Calculated properties

crystal	symmetry	case	method	remark	result
TaNb6Ru7	P-1	-	rev-vdW-DF2	-	DOS within ~0.4 eV of EF 0.573 states/eV per atom
damiaoite (PtIn2)	-	-	LDA	-	DOS within ~0.4 eV of EF 0.396 states/eV per atom
Y5ScAl4	P4/mmm	neutral yttrium-on-aluminum antisite (Y_Al) (site 2 of 2), 40-atom host supercell	r²SCAN	-	DOS within ~0.4 eV of EF 0.704 states/eV per atom
Hf2Si	P-62m	-	TM	-	DOS within ~0.4 eV of EF 0.521 states/eV per atom
V5Rh4Pd	P4/mmm	Ti substituting for V (site 1 of 3), 20% Ti	LDA	-	DOS within ~0.4 eV of EF 1.134 states/eV per atom
Ir2Co2PtAl5	C2/m	-	HSE	-	DOS within ~0.4 eV of EF 0.247 states/eV per atom
Sr3Cr2O8	R-3m	neutral nitrogen interstitial defect (N_i), 26-atom host supercell	r²SCAN	-	DOS within ~0.4 eV of EF 0.368 states/eV per atom; spin polarization near EF 99.99 %; total magnetization of the cell 1 μ_B
MgZr2Ti	P4/mmm	neutral hydrogen interstitial defect (H_i), 36-atom host supercell	r²SCAN	-	DOS within ~0.4 eV of EF 0.805 states/eV per atom
Cu2SiTe4	P-42m	palladium atom occupying a copper lattice site (Pd_Cu), 1 out of 8	GGA-PBEsol	-	DOS within ~0.4 eV of EF 0.614 states/eV per atom
TaMoN	Cm	-	BEEF-vdW	-	DOS within ~0.4 eV of EF 0.584 states/eV per atom
Rh3Se8	R-3	nickel atom occupying a rhodium lattice site (Ni_Rh), 1 out of 9	r²SCAN+rVV10	-	DOS within ~0.4 eV of EF 0.266 states/eV per atom; spin polarization near EF -8.40 %; total magnetization of the cell 1.675 μ_B; highest spin moment of any atom 1.100 μ_B
LaZnSi	P63/mmc	-	HSE12s	-	DOS within ~0.4 eV of EF 0.512 states/eV per atom
La2O	P4/mmm	P substituting for O, 1 in 8	LDA	-	DOS within ~0.4 eV of EF 0.846 states/eV per atom
CaZn2Al2	I4/mmm	-	LDA	-	DOS within ~0.4 eV of EF 0.333 states/eV per atom; G_VRH 44.79 GPa; E_VRH 111.9 GPa; isotropic Poisson ratio (VRH) 0.249; polycrystalline longitudinal sound velocity 5.685 km/s; transverse elastic wave velocity in the polycrystal 3.288 km/s
Ga2B5P6Sb	R3m	neutral B vacancy (site 5 of 5), 42-atom cell	GGA-PBEsol	doubtful: a label or description may not fit the structure that was computed	DOS within ~0.4 eV of EF 0.119 states/eV per atom
HfAlC2	P4/mmm	zinc atom occupying an aluminum lattice site (Zn_Al), 1 out of 8	r²SCAN	-	DOS within ~0.4 eV of EF 0.499 states/eV per atom
Ta4B3Sn	P63/mmc	neutral boron vacancy defect (Vac_B) (site 1 of 2), 48-atom host supercell	HISS	-	DOS within ~0.4 eV of EF 0.238 states/eV per atom
Y6PSe3S2	C2/m	-	rev-vdW-DF2	-	DOS within ~0.4 eV of EF 0.381 states/eV per atom
Sc9ZrAl2	P4/mmm	gallium atom occupying an aluminum lattice site (Ga_Al), 1 out of 4	v2-sregTM	-	DOS within ~0.4 eV of EF 1.322 states/eV per atom
LaPtGe2	Cmcm	-	r²SCAN	-	DOS within ~0.4 eV of EF 0.354 states/eV per atom; G_VRH 47.29 GPa; E_VRH 123.5 GPa; isotropic Poisson ratio (VRH) 0.306; polycrystalline longitudinal sound velocity 4.242 km/s; transverse elastic wave velocity in the polycrystal 2.244 km/s
V4NiRh3	Amm2	-	r²SCAN	-	DOS within ~0.4 eV of EF 0.924 states/eV per atom; energy of mixing ΔE_mix (reference states: VRh and VNi, both in space group Cmmm) 16.70 meV per atom
Y3Pt2Ni	P21/m	neutral yttrium vacancy defect (Vac_Y) (next to 2 Ni and 5 Pt), 24-atom host supercell	GGA-PBEsol	-	DOS within ~0.4 eV of EF 0.622 states/eV per atom
ordered Sn0.2Ge0.8	C2/m	-	mBEEF	doubtful	DOS within ~0.4 eV of EF 0.112 states/eV per atom
NbAu2	P6/mmm	-	HISS	-	DOS within ~0.4 eV of EF 0.233 states/eV per atom
Mg2ScCu	P4mm	zinc atom occupying a magnesium lattice site (Zn_Mg) (4-fold site), doped with 12.5% zinc	vdW-DF-cx	-	DOS within ~0.4 eV of EF 0.641 states/eV per atom
Ca2Pd3Si	R-3m	-	GGA-PBEsol	-	DOS within ~0.4 eV of EF 0.375 states/eV per atom; G_VRH 42.94 GPa; E_VRH 113.7 GPa; elastic constant C11 183.3 GPa; elastic constant C12 65.34 GPa; elastic constant C13 68.78 GPa
Zr5AlSb3	P63/mcm	neutral aluminum vacancy defect (Vac_Al), 36-atom host supercell	r²SCAN+SOC	-	DOS within ~0.4 eV of EF 0.514 states/eV per atom
MoAl5	P6322	Ru substituting for Al (site 2 of 3), 1 in 40	r²SCAN	-	DOS within ~0.4 eV of EF 0.253 states/eV per atom
Cr3PdN	Pm-3m	oxygen atom occupying a nitrogen lattice site (O_N), doped with 12.5% oxygen	vdW-DF2	not the ground state; doubtful	DOS within ~0.4 eV of EF 1.261 states/eV per atom
Ca5In2	C2/c	-	HSE	-	DOS within ~0.4 eV of EF 0.467 states/eV per atom
ScMnAl	Imma	-	r²SCAN	-	DOS within ~0.4 eV of EF 0.975 states/eV per atom
Sb2AsS2	C2/m	aluminum atom occupying an antimony lattice site (Al_Sb) (3-fold site), 1 out of 12	rVV10	doubtful: the average over energy may be far from the value at the Fermi level itself, and can even change the other way	DOS within ~0.4 eV of EF 0.074 states/eV per atom